1. Na2Li2MgZnTe4 (Cm): DFT (r2SCAN) formation energy -1.03 eV/atom
2. Ta2Sn3Se10 (P-1): HISS electronic density of states near the Fermi level (within about 0.4 eV) 0.161 states/eV per atom
3. Co4AsSb3 (Pmm2), phosphorus-on-arsenic substitution, 1 out of 4: DFT (r2SCAN) substitutional energy -0.23 eV
4. Ni2CuIn (I-4m2), (100)-oriented surface, film 7.5 angstroms in thickness: PET-OMat-S (machine-learned potential) surface energy σ 1.48 J/m²